amorphous InGaZnO4 of low density (5.24 g/cm³), O atom (neighbours Ga at 1.92 Å (which has 4 O), Zn at 1.98 Å (4 O), Zn at 2.04 Å (4 O), In at 2.24 Å (4 O); 3.11 Å from the defect) at an O vacancy (charge +1; the missing O was bonded to 1 In, 1 Ga and 1 Zn; nearest metals In at 2.3 Å, Zn at 2.6 Å, Zn at 2.8 Å, Ga at 2.9 Å and In at 3.1 Å) by LAK on r2SCAN geometries (remark: not checked against measurements; a learned potential made the glass; it may ionize in a larger cell; this form is never the stable one in HSE06) → ¹⁷O a_iso -124 MHz, ¹⁷O HFC tensor principal value of least magnitude -115 MHz, ¹⁷O hyperfine principal value (intermediate in magnitude) -116 MHz, ¹⁷O hyperfine coupling A_zz (largest-magnitude principal value) -143 MHz